{"formula": "interstitial H in amorphous In2O3 (in cells of 150 atoms)", "xc": "HISS", "remark": "a learned potential made the glass; not checked against measurements; leaves out levels buried in the valence band; some of its traps are shallow in r2SCAN, and may ionise in a larger cell", "site-to-site standard deviation of the filled KS defect state, q = -1, hydroxyl plus two trapped electrons [eV]": 0.36}
{"formula": "In-Ga-Zn oxide (amorphous, 5:1:3 metal atomic ratio)", "case": "Zn atom (bonded to 4 O; 3.45 Å from the defect) at an O vacancy (charge +2; the missing O was bonded to 2 In and 2 Zn; nearest metals In at 2.1 Å, Zn at 2.2 Å, In at 2.6 Å, Zn at 2.8 Å and In at 3.4 Å)", "xc": "DFT (r2SCAN)", "remark": "such values missed their lab check; a learned potential made the glass", "⁶⁷Zn quadrupolar coupling constant C_Q [MHz]": 30.5, "EFG asymmetry parameter η": 0.21}
{"formula": "zincblende gallium arsenide", "case": "Ga on the As site complexed with a missing As atom, μ_tot(q = +1) = 0 μB, μ_tot(q = 0) = 1 μB, q = 0 in a metastable atomic configuration", "xc": "DFT (r2SCAN)", "remark": "such values missed their lab check", "reorganisation energy λ for q = +1, starting at the q = 0 equilibrium geometry [eV]": 0.19, "Huang–Rhys factor for lattice relaxation after the charge-state change 0 → +1, evaluated in charge state +1": 20, "effective phonon energy at charge +1, +1/0 configuration coordinate [meV]": 9, "reorganisation energy λ for q = 0, starting at the q = +1 equilibrium geometry [eV]": 0.68, "Huang–Rhys factor for lattice relaxation after the charge-state change +1 → 0, evaluated in charge state 0": 39, "effective phonon energy at charge 0, +1/0 configuration coordinate [meV]": 17}
{"formula": "alpha-quartz silica", "case": "substitutional Hf on the Si site complexed with a missing O atom, charge +2, atom: O with 1 Si at 1.61 Å and 1 Hf at 1.94 Å, 1.9 Å from the defect", "xc": "HSE06 ΔSCF on r²SCAN geometries", "remark": "such values missed their lab check; an unsure alignment", "O 1s BE shift vs. pristine crystal [eV]": 0.45}